First-principles data

Within DFT (r2SCAN), rhombohedral Ag$_3$TeS$_3$F (space group R3m, rhombohedral) is found to have a formation energy of -0.38 eV/atom.